Calculated properties

1. Mg2TiAu3 in P4/mmm, (110) surface, 8.9 Å film: r2SCAN work function 4.0 eV
2. Hf2ZrNbS8 in Pm, sheet, 1 layer: HISS+SOC work function 5.5 eV
3. PdLa2As in Cmcm, #63, (0 0 1) face, 4.4 Å slab: HSE06 work function 2.7 eV
4. Te2As2S, point defect Nb_Te (site 1 of 2) in a sheet, 1/12 substitution: r2SCAN (remark: doubtful) work function 5.0 eV
5. Al3Sc5 in I4/mmm, #139, (1 0 0) face, 6.5 Å slab: LDA work function 3.5 eV
6. PdSe2, (11-20) film, about 8 Å thick: PBEsol work function 4.8 eV
7. AlZnZr2, (100)-cut slab, thickness ≈ 11 Å, indexed as {110} in the underlying tetragonal cell: AM05 work function 3.2 eV
8. PtAg3, (11-20) film, about 8 Å thick ({110} on the underlying cubic axes), with Au for the outermost Ag: PBEsol work function 5.0 eV
9. AlCo in P213, #198, (0 0 1) face, 9.1 Å slab: r2SCAN (remark: doubtful) work function 4.4 eV
10. RhCrHf2 in P4/mmm, #123, (1 1 0) face, 6.8 Å slab: r2SCAN work function 4.1 eV
11. In4ZnCa5, (110)-cut slab, approximately 8 Å thick, with Tl on the outermost In sites: HSE06 work function 3.4 eV
12. In5ZnPd6 in C2/m, #12, (0 1 0) face, 20.5 Å slab: HISS work function 4.6 eV